{"compound": "antiparallel bilayer of BN sliding from Ab Ba to Ab Cb stacking", "system": "sites lettered from the bottom, anions in capitals", "method": "DFT-LDA", "remark": "not checked against measurements", "lattice constant (fixed at the lone layer's) [Å]": 2.489, "sliding barrier (out of Ab Ba stacking) [meV per unit cell]": 4.99, "sliding barrier per area (out of Ab Ba stacking) [meV/Å²]": 0.930, "sliding barrier (out of Ab Cb stacking) [meV per unit cell]": 2.32, "peak interlayer shear stress (out of Ab Ba stacking) [MPa]": 288}
{"compound": "R-type 2L-WS2 in a sliding-induced stacking transition from AbA BcB to AbA CaC", "system": "at +1% biaxial strain, sites lettered from the bottom, anions in capitals", "method": "r2SCAN+rVV10", "remark": "not checked against measurements", "lattice constant (fixed at the lone layer's with this strain) [Å]": 3.205, "change in the electrostatic potential step (vacuum above minus below) [mV]": 112.4, "switchable 2D polarization (half the magnitude of the change in the vertical dipole per area) [pC/m]": 0.497, "interlayer binding energy [meV/Å²]": 21.26, "sliding barrier [meV per unit cell]": 14.36, "sliding barrier per area [meV/Å²]": 1.614}
{"compound": "5-layer stack of WSe2 in AbA CaC AbA BcB CbC stacking", "system": "sites lettered from the bottom, anions in capitals", "method": "r2SCAN+rVV10", "lattice constant (fixed at the lone layer's) [Å]": 3.303}
{"compound": "5-layer stack of MoS2 in AbA BcB CaC AbA BaB stacking", "system": "sites lettered from the bottom, anions in capitals", "method": "rev-vdW-DF2", "remark": "not checked against measurements", "lattice constant (fixed at the lone layer's) [Å]": 3.163, "interlayer binding energy (per interface) [meV/Å²]": 22.69, "electrostatic potential step (vacuum above minus below) [mV]": -189.3, "out-of-plane 2D polarization (positive upward) [pC/m]": -1.676}
{"compound": "a parallel bilayer of H-MoTe2 sliding from AbA BcB to AbA CaC stacking", "system": "at +1% biaxial strain, sites lettered from the bottom, anions in capitals", "method": "optB86b-vdW", "remark": "not checked against measurements", "lattice constant (fixed at the lone layer's with this strain) [Å]": 3.554, "change in the electrostatic potential step (vacuum above minus below) [mV]": 123.8, "switchable 2D polarization (half the magnitude of the change in the vertical dipole per area) [pC/m]": 0.548, "2D elastic constant C11 of one layer [N/m]": 82.7, "2D elastic constant C12 of one layer [N/m]": 18.8}
{"compound": "4-layer stack of InSe in AbbA CaaC AccA CbbC stacking", "system": "sites lettered from the bottom, anions in capitals", "method": "r2SCAN+rVV10", "lattice constant (fixed at the lone layer's) [Å]": 4.005}
{"compound": "antiparallel bilayer of SnSe2 on GaSe sliding from AbbA BaC to AbbA CbA stacking", "system": "sites lettered from the bottom, anions in capitals, strained to a common lattice", "method": "DFT-LDA", "remark": "not checked against measurements", "lattice constant [Å]": 3.736, "change in the electrostatic potential step (vacuum above minus below) [mV]": 16.6, "switchable 2D polarization (half the magnitude of the change in the vertical dipole per area) [pC/m]": 0.073, "sliding barrier (out of AbbA CbA stacking) [meV per unit cell]": 23.14, "sliding barrier per area (out of AbbA CbA stacking) [meV/Å²]": 1.914, "sliding barrier (out of AbbA BaC stacking) [meV per unit cell]": 13.66}
{"compound": "a bilayer of α-In2Se3 (fourfold side down) on α-In2Se3 (fourfold side up) sliding from AcBbA BcCaB to AcBbA CaAbC stacking", "system": "at +2% biaxial strain, sites lettered from the bottom, anions in capitals", "method": "rev-vdW-DF2", "remark": "not checked against measurements; a layer's own planes slip at some shifts, so it may keep its form only by symmetry", "lattice constant (fixed at the lone layer's with this strain) [Å]": 4.138, "change in the electrostatic potential step (vacuum above minus below) [mV]": -0.9, "switchable 2D polarization (half the magnitude of the change in the vertical dipole per area) [pC/m]": 0.004}